According to LDA (VWN), GeIr2Ti in Fm-3m, cubic has a N(E) within ~0.2 eV of EF of 1.680 states/eV per atom and an average vF of 2.102 10⁵ m/s.
According to DFT (r2SCAN), GeNbTa in P-62m, hexagonal has a N(E) within ~0.2 eV of EF of 0.893 states/eV per atom.
At the SCAN level, S4SnTi in P2/m, monoclinic shows a N(E) within ~0.2 eV of EF of 0.091 states/eV per atom.
At the LAK level, L12 TaCo3 in Pm-3m (+1.5% uniaxial strain along [111]) shows a N(E) within ~0.2 eV of EF of 0.602 states/eV per atom and an average vF of 3.049 10⁵ m/s.
According to BLYP, Ag3Cu4 in I4/mmm, tetragonal (ε_biax = -3% in the (001) plane, all other strains zero) has a N(E) within ~0.2 eV of EF of 0.277 states/eV per atom.
At the DFT (r2SCAN) level, C5Si2Ti2W in R3m, rhombohedral (at a pressure of 5 GPa) shows a N(E) within ~0.2 eV of EF of 0.320 states/eV per atom.
According to DFT (r2SCAN), Lu2O2Sb in I4/mmm, tetragonal has a N(E) within ~0.2 eV of EF of 0.118 states/eV per atom.
According to SCAN, I6K2Ta in Fm-3m, cubic has a N(E) within ~0.2 eV of EF of 0.941 states/eV per atom.
According to HISS, Au2CoCuSn4 in P3m1, trigonal has a N(E) within ~0.2 eV of EF of 0.316 states/eV per atom.
According to DFT (PBEsol), AlIn2Sb3 in I4/mmm, tetragonal has a N(E) within ~0.2 eV of EF of 0.577 states/eV per atom.
According to DFT (LDA), FeCo5Ga2 in I4/mmm (+2% uniaxial strain along [100]) has a N(E) within ~0.2 eV of EF of 1.066 states/eV per atom, a spin polarization near EF of -60.01 % and a highest spin moment of any atom of 2.642 μ_B.
According to hybrid DFT (HSE06), Nb3Ta2Te4 in Cm, monoclinic has a N(E) within ~0.2 eV of EF of 0.398 states/eV per atom.